Simulation summary

[rev-vdW-DF2] Ir(CH2CH)(acac) adsorbed on Ir(100), acac: acetylacetonate: max. Ir-C bond length (adsorbate) = 2.18 Å